crystal  theory  remark  ΔEf [CH4(g)/H2(g) reference] [eV]
CHCHCHCCH on the Si-terminated (10-12) surface of TaSi2  r2SCAN+rVV10//rev-vdW-DF2  the same calculation in rev-vdW-DF2 missed its lab check  5.92